monoclinic AgAu7PtPd2 (space group Cm, monoclinic) was studied in EAM (force field), where its shear modulus (Hill average) equals 33.17 GPa, its Young's modulus (Hill average) equals 93.25 GPa, its highest zone-centre vibration of the computed cell equals 153.5 cm⁻¹, its energy of mixing from Pd2Au8Ag and Pd2Pt8Ag in the C2/m structure equals 46.26 meV/atom, its Poisson's ratio (Hill average) equals 0.405 and its longitudinal speed of sound in a polycrystal equals 3.450 km/s.

Within LDA, a sheet of SnPtSe4 (space group C2/m) (3 layers) is found to have an ionization energy of 5.56 eV.

Within r2SCAN, Mg2Sc2Pd5Pt7 (space group I-42m) is found to have a density of 13.68 g/cm³, a mean distance to the nearest neighbour of 2.782 Å, a lattice constant a of 5.608 Å, a lattice constant c of 15.71 Å, a mean distance from Pd to its 12 nearest neighbours of 2.794 Å and a mean distance from Pt to its 12 nearest neighbours of 2.796 Å.

Within rVV10, a neutral H interstitial in Sn2Ge2SSe7 (space group Pm) (24-atom cell, from the pure elements) is found to have a formation energy of -0.24 eV.